DFT results

Q: What does rVV10 give for monoclinic In4TeSeS2 in Cm, #8?
A: The formation energy is -0.48 eV/atom.

Q: What does PBEsol give for orthorhombic GaAl5P6 in C222, #21?
A: The bulk modulus is 87 GPa.

Task: estimate the SevenNet-l3i5 (machine-learned potential) result for monoclinic K3Tl2InI6 in Cm, #8.
Answer: formation energy -1.14 eV/atom

Task: estimate the r2SCAN result for Ba2Ag2S2Se in C2/m.
Answer: volume 28.6 Å³/atom

Experiment gives unstrained RhSn2 (C16, I4/mcm) a band gap of 0 eV (a metal, no gap).
Task: estimate the HSE06 result for tetragonal RhSn2 in I4/mcm, #140 ((110) plane strained biaxially by +3%).
Answer: calculated band gap 0.00 eV

Q: What does SOGGA11 give for ZrTa3Si2Ge2Te4 in Fmm2 (remark: doubtful: it includes the strain energy of another functional's geometry)?
A: The energy of mixing from ZrTa3Si4Te4 and ZrTa3Ge4Te4 in the I4mm structure is 4.376 meV/atom.

Q: What does PBEsol give for tetragonal Hf3Ru2Pd in P4/mmm, #123 (remark: doubtful)?
A: The electron-phonon coupling constant λ is 0.767.

Task: estimate the HSE06 result for orthorhombic HfAlSi in Fdd2, #43.
Answer: calculated band gap 0.00 eV

Q: What does PBEsol give for LiAgF2 in R-3m?
A: The lowest optical phonon at the zone centre (negative if imaginary) is 89.52 cm⁻¹.

Q: What does PBEsol give for trigonal In3AlPSb3 in P3m1, #156?
A: The density of states within about 0.2 eV of the Fermi level is 0.063 states/eV per atom, the shear modulus (Hill average) is 21.43 GPa, the Young's modulus (Hill average) is 56.02 GPa, the elastic constant C11 is 76.03 GPa, the elastic constant C12 is 36.62 GPa and the elastic constant C13 is 28.22 GPa.

Task: estimate the r2SCAN result for Cd2MnS3 in P63mc (remark: not the ground state).
Answer: formation energy -0.91 eV/atom

Q: What does r2SCAN give for hexagonal LaLuO3 in P-6m2, #187?
A: The density is 6.014 g/cm³, the mean distance to the nearest neighbour is 2.298 Å, the lattice constant a is 6.100 Å, the lattice constant c is 3.100 Å and the mean distance from the Lu site to its 6 nearest neighbours is 2.266 Å.